DFT results

The Ba_i defect in Ba2CaTe3 in P-3m1 was studied in r²SCAN+rVV10 with HSE06 band edges, where its no. of unpaired e⁻ (charge +2) equals 0.00 and its no. of unpaired e⁻ (charge +1) equals 1. Within r²SCAN+rVV10 with HSE06 band edges, the Sb_Te defect in 2H-Te2W (growth conditions giving the lowest defect formation energy) is found to have a midgap formation energy of 0.97 eV. Within r²SCAN with HSE06 band edges, SrMgZnF6 in P-31c (remark: only lower bounds) is found to have a p-type doping limit above the VBM of 0.03 eV and an n-type doping limit below the CBM of 1.51 eV. Within r²SCAN with HSE06 band edges, F on O's site in TiGe2O6 in C2/c (site 8f at 0.13 0.48 0.94, in the growth that favours it most) (remark: further charges may be stable) is found to have an E_form at the VBM (q = +1) of -2.88 eV. Within r2SCAN, the (10-1) surface of La4Ni2Zn3 in P2/m (ending in Ni over La) is found to have an E_surf of 0.84 J m⁻². Within r2SCAN, O4RhSr2 in I4/mmm is found to have a dNN(Rh–O) of 1.94 Å and a dNN(Sr–O) of 2.43 Å. Within HSE06, S on O's site next to Y on Hf's site in monoclinic HfO2 in P21/c (remark: a level of S_O–Y_Hf may be missing) is found to have a binding energy (S_O^{4+} + Y_Hf^{-} ⇌ (S_O-Y_Hf)^{3+}, energy released on pairing) of 1.20 eV, a binding energy (S_O^{2+} + Y_Hf^{-} ⇌ (S_O-Y_Hf)^{+}, energy released on pairing) of 0.76 eV and a binding energy (S_O^{0} + Y_Hf^{-} ⇌ (S_O-Y_Hf)^{-}, energy released on pairing) of 0.23 eV. Within r²SCAN+rVV10, the (010) surface plane of BaS4SiSr in P21/m (terminated by half a layer of S, with BaSrSiS2 beneath, from the bulk band edges) is found to have an electron affinity χ of 2.86 eV. Within r2SCAN, the neutral V_Al defect in Al7N8Y in Cm (Wyckoff 2a, (x, y, z) = (0.51, 0, 0.02), Al-rich chemical potentials) is found to have a defect formation energy of 7.39 eV. Within r²SCAN+rVV10 with HSE06 band edges, the Li_Hg defect in Cu2GeHgSe2Te2 in C2 (growth conditions giving the lowest defect formation energy) is found to have a midgap formation energy of 0.27 eV. The H_i defect in Ba2S4Ti in Pnma (growth conditions giving the lowest defect formation energy) was studied in r²SCAN+rVV10 with HSE06 band edges, where its E_form at the VBM (q = +1) equals -0.23 eV and its E_form at the VBM (q = -1) equals 3.69 eV. Interstitial Ti diffusion in CSi (3C, 4+ charge state) was studied in RPA+ on HSE06's orbitals (remark: this method missed its lab check), where its migration energy for three-dimensional diffusion equals 3.64 eV. Within r²SCAN+U, the (101) surface plane of FeIn3O10Ti2 in P21 (O-terminated, with O and TiO2 beneath) is found to have an energy of occupied surface states above the valence band maximum of 0.15 eV and a mean tensile surface stress (τ11 + τ22)/2 of 1.5 N/m. Within HSE06, the (101) surface plane of La2MoO5 in I4/m (O-terminated, with LaO beneath, from the bulk band edges) is found to have an electron affinity χ of 3.13 eV. The (111) surface of BaMgCoF6 in C2/c (ending in F over Ba, from the bulk band edges) was studied in HSE06, where its electron affinity χ equals 1.05 eV. A substitutionally disordered alloy of CuIn0.5Rh0.5O2 in R-3m was studied in r2SCAN, where its ΔE_mix equals 4.2 meV/atom, its enthalpic interaction parameter equals 0.067 eV per shared site, its ρ equals 6.71 g cm⁻³ and its deviation from Vegard's law, (V − V_Vegard)/V_Vegard equals -0.1 %. The (110) surface plane of B2 MgPd (MgPd-terminated, with MgPd beneath) was studied in r2SCAN, where its work function Φ equals 4.12 eV. The In_Ga–O_i pair in beta-Ga2O3 was studied in HSE06 (remark: the host may rearrange around In_Ga–O_i(+2)), where its binding energy (In_Ga^{0} + O_i^{+} + h⁺ ⇌ (In_Ga-O_i)^{2+}, energy released on pairing) equals 0.33 eV. Within r²SCAN with HSE06 band edges, the V_Ba defect in Ba2Nb2O7 in Cmc21 (Wyckoff site 4a, x = 0, y = 0.05, z = 0) is found to have a no. of unpaired e⁻ (charge +2) of 0.00, a no. of unpaired e⁻ (charge +1) of 1, a no. of unpaired e⁻ (charge 0) of 0.00 and a no. of unpaired e⁻ (charge -2) of 0.00. The (010) surface plane of AlCuSTe in Cc (Al-terminated, with TeS beneath) was studied in r2SCAN, where its surface relaxation Δz of the outer Al atoms (relative to the slab center, outward positive) equals -0.68 Å. Within r2SCAN, the (10-11) surface plane of Ag4CaSb2 in R-3m (terminated by half a layer of Ca, with Ag beneath) is found to have a mean tensile surface stress (τ11 + τ22)/2 of 0.1 N/m. The C_Si–Ge_Si pair in Si was studied in r2SCAN, where its binding energy (C_Si^{0} + Ge_Si^{0} ⇌ (C_Si-Ge_Si)^{0}, energy released on pairing) equals -0.10 eV. Within HSE06, the (110) surface of Ag2BeSiSe4 in I-4 (ending in half a plane of AgBe over Se, from the bulk band edges) is found to have an IP of 6.13 eV. Within r²SCAN+rVV10, the (001) surface plane of Sc4SeTe4 in C2/m (Te-terminated, with Sc and Te beneath) is found to have a mean tensile surface stress (τ11 + τ22)/2 of 0.4 N/m.